DFT results

Within HISS, a sulfur atom occupying a nitrogen lattice site adjacent to an aluminum vacancy in wurtzite aluminium nitride [P6$_3$mc] (μ$_{tot}$(q = 0) = 2 μB, μ$_{tot}$(q = -1) = 1 μB, q = -1 in a metastable atomic configuration) (remark: such values missed their lab check) is found to have an emission width at 0 K (electron capture at charge 0) of 0.59 eV and an emission width at 0 K (hole capture at charge -1) of 0.59 eV.
An N atom (bonded to 2 H at 1.01 to 1.04 Å and 2 Si at 1.77 to 1.93 Å; 4.1 Å from the defect's centre; 1.4 Å into the amorphous Si3N4 from the interface at the N face (000-1) of Al0.25Ga0.75N) at an N vacancy (charge +3; 3.7 Å into the amorphous Si3N4 from the interface at the N face (000-1) of Al0.25Ga0.75N) in a stack of Si$_3$N$_4$ on polar-face Al$_{0.25}$Ga$_{0.75}$N was studied in r2SCAN ΔSCF on HSE06 geometries (remark: atoms' shifts narrowly missed their lab check; one small model of the interface; includes a wider rearrangement of the stack; atoms move off their sites; a bond of the stack has broken), where its core-level N 1s binding-energy shift (relative to the same atom without the defect) equals 2.93 eV.
Within RPBE, copper diffusion along the Σ=5 (001) twist boundary of face-centred cubic Ir (remark: the same calculation in r2SCAN missed its lab check) is found to have a segregation energy from its most stable site in bulk Ir (negative if bound) of -0.25 eV.
Within HSE06 ΔSCF on r2SCAN geometries, an O atom (of a hydroxyl; neighbours Ga at 1.93 Å (which has 4 O), In at 2.15 Å (5 O), In at 2.52 Å (6 O); H at 0.996 Å; 1.0 Å from the defect) at an O vacancy holding two H (charge +2; as one H on metal and a hydroxyl; the missing O was bonded to 3 In and 1 Ga; nearest metals In at 2.1 Å, In at 2.2 Å, Ga at 2.4 Å, In at 2.4 Å and Ga at 3.7 Å) in amorphous In-Ga-Zn oxide (In:Ga:Zn = 3:2:1) (remark: a learned potential made the glass; without the cell's charged background, about 0.2 eV higher per unit of positive charge) is found to have a core-level O 1s binding-energy shift (relative to its element's mean in the defect-free film) of 1.50 eV.
The reaction Si-H* + BMe3 → Si-BMe2* + CH4 (ligand exchange on a hydrogen-ended surface) on H:Si(100)-2×1 with both atoms of every dimer singly terminated (1.18 nm² supercell) was studied in HSE06-D3(BJ)//r2SCAN+rVV10 (remark: its k-points omit Γ, so the gap may be too wide), where its calculated gap of the thin slab with its surface states (before the step) equals 2.12 eV, its highest occupied level of the slab (before the step, relative to vacuum) equals -5.50 eV, its lowest unoccupied level of the slab (before the step, relative to vacuum) equals -3.38 eV, its calculated gap of the thin slab with its surface states (at the transition state) equals 2.12 eV, its calculated gap of the thin slab with its surface states (after the step, with any gaseous product gone) equals 2.12 eV and its highest occupied level of the slab (after the step, with any gaseous product gone, relative to vacuum) equals -5.25 eV.
Within HSE06 on r2SCAN geometries, an O atom (bonded to 3 In and 1 Zn; 3.96 Å from the defect) at interstitial H (charge -1; as a hydroxyl; nearest metals In at 2.6 Å, In at 2.7 Å, In at 2.7 Å, In at 3.0 Å and In at 3.1 Å) in amorphous In-Ga-Zn-O (In:Ga:Zn = 4:1:1) (remark: such values missed their lab check; a learned potential made the glass; it may ionize in a larger cell; metals trap two of the electrons, and in HSE06 such forms are almost never as stable as charge +1) is found to have a quadrupole coupling C_Q of ¹⁷O of -1.44 MHz.
Within r2SCAN + harmonic transition-state theory, an O vacancy near the Al$_2$O$_3$/In-terminated InP(001) interface (0.1 Å into the amorphous Al2O3 from interface 1, the upper cation-terminated (001) face of InP against Al2O3, total charge 0, reaction: the O vacancy + H2 → 2 H on its cations) (remark: one path at one site in one model; the products have a lower arrangement; only H's modes are counted; no tunnelling; not checked against measurements) is found to have a kinetic isotope effect on the reverse rate, hydrogen over deuterium (at 125 °C) of 2.0 and a kinetic isotope effect on the reverse rate, hydrogen over deuterium (at 400 °C) of 1.7.
Within r²SCAN, an yttrium atom occupying a hafnium lattice site adjacent to the hydrogen interstitial in hafnon (hafnium(IV) silicate) (most stable configuration of each charge state) (remark: not checked against measurements) is found to have a lowest principal value of the elastic dipole (positive if it expands the crystal) (charge 0) of 11.9 eV, a middle principal value of the elastic dipole (positive if it expands the crystal) (charge 0) of 14.6 eV and a highest principal value of the elastic dipole (positive if it expands the crystal) (charge 0) of 16.8 eV.
C on O's site in monoclinic ZrO2 [P21/c] (on the O site with 4 Zr neighbours at a mean 2.21 Å, net spin 1 μB at charge -1 and 0 μB at charge -2) was studied in r²SCAN (remark: one charge is never the lowest (negative U); such values missed their lab check), where its emission width at 0 K (electron capture at charge -1) equals 0.50 eV.
Rhodium diffusion via vacancies in cubic CoSi$_2$ (cobalt disilicide) [Fm$\bar{3}$m] (occupying the Co lattice site, associated with a missing Co atom) was studied in PBEsol on r2SCAN geometries (remark: not checked against measurements; an upper bound; activation energies built on it missed their lab check), where its migration barrier (in all three dimensions) equals 2.40 eV and its top of the highest hop in which the guest moves (above the lowest guest-vacancy pair) equals 1.63 eV.
Within HSE06 on r2SCAN geometries, an O atom (neighbours Ga at 1.92 Å (which has 3 O), In at 2.22 Å (6 O), In at 2.24 Å (5 O), In at 2.24 Å (5 O); 2.85 Å from the defect) at an O vacancy holding one H (charge 0; as H on metal; the missing O was bonded to 3 Ga; nearest metals Ga at 1.7 Å, Ga at 1.9 Å, Ga at 2.2 Å, Ga at 3.0 Å and Zn at 3.4 Å) in a-InGaZnO$_4$ (cooling rate 3 K/ps) (remark: a learned potential made the glass; this form is never the stable one in HSE06) is found to have a net s spin on the atom (in its PAW sphere) of 0.004 electrons and a net p spin on the atom (in its PAW sphere) of 0.043 electrons.
Sc,F-codoped monoclinic Hf$_{0.5}$Zr$_{0.5}$O$_2$ (P21/c) with Sc on 3.12% of cation sites and F on 1.56% of anion sites (relaxed lattice parameters and positions (zero stress), one Zr$_{16}$Hf$_{15}$ScO$_{63}$F SQS, no configurational averaging) was studied in HSE06 on r2SCAN+rVV10 geometries (remark: not checked against measurements), where its calculated band gap (counting any defect levels) equals 5.41 eV.
A cobalt atom occupying a hafnium lattice site in HfZrO$_4$ (hafnium zirconate) [Pc] (polar orthorhombic phase, Hf and Zr in alternate (001) planes, charge -2, spin 3/2, about C1 symmetry, nucleus: O with 2 Zr at 2.08 to 2.20 Å, 1 Hf at 2.16 Å and 1 Co at 2.28 Å, 2.28 Å from the atom with the most spin) was studied in HSE, where its net p spin on the atom (in its PAW sphere) equals 0.020 electrons.
Within r²SCAN, Ir at the bcc Mo Σ5 (310)[001] symmetric tilt GB (interstitial site of lowest energy, 1 impurity atom per 0.78 nm²) (remark: this method missed its lab check) is found to have a segregation energy from a substitutional site in bulk Mo (negative if bound) of 0.73 eV.
Within GGA-PBEsol, the band of the rock of PH2 bonded to Si (one mode per cell) at the reacting site after the step PH3(g) → PH2* + H* (at the two atoms of one dimer (bare Si and bare Si)) on clean Si$_{0.25}$Ge$_{0.75}$(001)(2×1) (cell area 2.5 nm²) (remark: the product may have lower forms) is found to have a harmonic wavenumber of 657 cm-1.
Within HSE, vanadium (V, which isn't a vacancy) on Ge's site in rutile GeO2 [P42/mnm] (charge 0, spin 1/2, about D2h symmetry, nucleus: Ge with 6 O at 1.87 to 1.91 Å, 3.44 Å from the atom with the most spin, mean of 4 alike) is found to have a quadrupole coupling eQVzz/h of ⁷³Ge of 17.6 MHz, a field-gradient asymmetry η of 0.66 and a net spin on the atom (in its Voronoi cell) of 0.000 electrons.